Simulation summary

Calculations on the reaction O-[C3H9Si]* + Mo(NtBu)2(NMe2)2 → O-Mo(NtBu)2(NMe2)* + [C3H9Si]NMe2 (Mo(NtBu)2(NMe2)2 = bis(tert-butylimido)bis(dimethylamido)molybdenum) at a full inhibitor layer of (dimethylamino)trimethylsilane (bound by SiMe3(NMe2) + H* → SiC3H9* + C2H7N; 2.7 per nm²) on amorphous Al2O3 with 7.2 OH per nm² (1.11 nm² cell) with r²SCAN+rVV10 (remark: one patch of a glass that a learned potential made; the slab has a lower form) yield a Si–N distance of the forming or breaking bond in the activated complex of 2.36 Å, a Mo–O distance of the forming or breaking bond in the activated complex of 2.67 Å, a Si–O distance of the forming or breaking bond in the activated complex of 1.72 Å and a Mo–N distance of the forming or breaking bond in the activated complex of 2.10 Å. With unimolecular rate theory on ωB97M(2)//PBE0-D3(BJ), we obtain for gaseous AlBr (10 Pa in N₂ diluent (100 Pa)) (remark: the same calculation in ωB97M-V missed its lab check on main-group rates) a common logarithm of the upper bound to the total one-step unimolecular thermal decomposition rate in s⁻¹ at 100 °C of -54.5, a common logarithm of the upper bound to the total one-step unimolecular thermal decomposition rate in s⁻¹ at 200 °C of -41.5, a common logarithm of the upper bound to the total one-step unimolecular thermal decomposition rate in s⁻¹ at 300 °C of -33.1 and a common logarithm of the upper bound to the total one-step unimolecular thermal decomposition rate in s⁻¹ at 400 °C of -27.2. With DFT (LDA), we obtain for Sc-doped wurtzite GaN with Sc on 33.3% of cation sites ((0001) film, ε_xx = ε_yy = +1%, single SQS cell (Ga₃₂Sc₁₆N₄₈)) (remark: the same calculation in r2SCAN+rVV10 missed its lab check) a basal-plane high-frequency permittivity ε_∞,11, 3 ∥ c of 6.20 and a high-frequency dielectric constant parallel to the c axis of 6.40. Calculations on adsorbed Cu cluster of size n = 4 on Cu(111) (lowest-energy geometry found, no chemical reaction with the support) with RPBE (remark: the same calculation in r2SCAN+rVV10 missed its lab check) yield an E_b/n relative to isolated adatoms (positive = attractive) of 0.21 eV, an energy to remove one atom from the cluster as an isolated adatom of 0.41 eV, an energy per atom above the bulk-metal reference of 0.49 eV, a cohesive energy per atom of the adsorbed cluster, including its bonding to the surface, vs. free atoms (positive = bound) of 2.55 eV and an E_frag (2 + 2 atoms, fragments adsorbed) of 0.57 eV. With DFT-r2SCAN, we obtain for TiN (titanium mononitride) (Fm3̄m) (uniaxial strain ⊥ (100), zero transverse strain) (remark: past the first instability in r2SCAN) a deformation energy ΔE at 9% strain in tension of 105.8 meV atom⁻¹, a deformation energy ΔE at 12% strain in tension of 167.8 meV atom⁻¹, a deformation energy ΔE at 15% strain in tension of 233.8 meV atom⁻¹, a deformation energy ΔE at 18% strain in tension of 300.2 meV atom⁻¹ and a deformation energy ΔE at 21% strain in tension of 364.8 meV atom⁻¹. Calculations on the gas-phase formation of SiF₃NHNH₂ and HF from SiF₄ and N₂H₄ by protonolysis with r²SCAN-D4//ωB97X-D3(BJ) yield an enthalpy of reaction at 298 K of 72.2 kJ/mol. Calculations on the gas-phase reaction Zn(NEt2)2 → Zn(NHEt)(NEt2) + C2H4 with transition-state theory on ωB97M(2)//PBE0-D3(BJ) (remark: not checked against measurements) yield a log10 k∞ (s⁻¹) at 200 °C of -15.9, a log10 k∞ (s⁻¹) at 300 °C of -10.6 and a log10 k∞ (s⁻¹) at 400 °C of -6.9. Calculations on Zr at the Si position (Zr_Si) in 4H-silicon carbide (4H polytype, 0 charge state, Si site with 4 C neighbors at 1.88–1.89 Å) with DFT-r2SCAN (remark: such values missed their lab check; the frozen core may make Si's shifts 10 to 20% too large) yield an initial-state E_B(defective) − E_B(pristine) for Si 2p, averaged over 9 atoms 3.1 Å from the defect center of -0.01 eV, a Si 2p binding energy shift relative to defect-free bulk in the initial-state approximation (single atom 3.2 Å from the defect centre) of 0.00 eV and a Si 2p binding energy shift relative to defect-free bulk in the initial-state approximation (single atom 4.9 Å from the defect centre) of 0.18 eV. With rev-vdW-DF2, we obtain for the reaction HN(CH3)2* → N(CH3)2* + H* on Si-terminated ZrSi2(021) (axes c < a < b) (remark: this method missed its lab check) a barrier height from the adsorbed reactant to the transition state of 0.77 eV and an E_a,app (from the gas-phase reactant) of -0.29 eV. Calculations on an O atom (bonded to 1 Ga and 3 Zn; to 2 In, 1 Ga and 1 Zn without the defect; 3.64 Å from the defect) at an O vacancy holding one H (charge +1; as H on metal; the missing O was bonded to 1 Ga and 2 Zn; nearest metals Zn at 1.9 Å, Zn at 2.1 Å, Ga at 2.1 Å, Zn at 2.8 Å and In at 3.3 Å) in non-crystalline InGaZnO₄ with HSE06 on r²SCAN geometries (remark: such values missed their lab check; a learned potential made the glass; includes a lasting rearrangement of the glass; the sign means little, as η is near 1) yield a C_Q(¹⁷O) of -3.02 MHz. With LAK + defect scattering theory, we obtain for Ir on Nb's site in Nb (Im-3m) a dilute-limit defect resistivity per at.% of 2.02 μΩ cm per at.%. Calculations on the Σ29 (423)[11-2] symmetric tilt grain boundary in rock-salt MgO with DFT-HSE06 (remark: not checked against measurements) yield a separation work of 2.53 J/m^2. Calculations on the band of the bend of OH bonded to two Hf (the 3rd highest in wavenumber of 3 such; 3 modes per cell) at the reacting site before the step O-H* + HfCl4 → O-HfCl3* + HCl on hydroxylated (001) face of monoclinic-phase HfO₂ with bridge-bonded OH at an areal density of 7.6 nm⁻² (in-plane cell area of 1.1 nm²) with rev-vdW-DF2 (remark: such values missed their lab check in r2SCAN+rVV10; less sure, as it couples to atoms that were held) yield an ω_harm (intensity-weighted mean) of 628 1/cm. Calculations on a (110) superlattice of rutile TiO2 and ZrO2 (1 and 3 cation planes in turn, stress-free, space group Pm, the ideal rutile cell's axes a ≤ b, single domain at 0 K and fixed strain) with DFT-PBEsol (remark: the same calculation in r2SCAN+rVV10 missed its lab check; the cell is polar, so this may be a frozen ferroelectric's response; undoped rutile TiO2 comes out much too soft) yield an average static dielectric constant of 37.8, a static dielectric constant perpendicular to the layers of 43.3, a static relative permittivity along the a axis of 40.0, a static dielectric constant along b of 40.0 and a total (ionic + electronic) dielectric constant in the c direction of 33.5. With one-shot HSE06 on r²SCAN+rVV10 orbitals and geometries, we obtain for an unsupported w-AlN(101̄0) film (P6_3mc, 6 cation layers) (2×1 surface unit cell, area 31 Å², H₂O adsorbed on both sides, 3 on each) (remark: not checked against measurements; some molecules are loosely bound and turn easily; sensitive to the arrangement of H; the k-mesh can miss a band edge) an electron affinity measured from the bulk E_C to the mean of the two surface vacuum levels of 1.42 eV. Calculations on the reaction RuOBr(g) → RuO(g) + Br(g) with r²SCAN-D4//ωB97X-D3(BJ) (remark: not checked against measurements; a ground state's spin is unsure) yield a BDE at 0 K of 3.22 eV.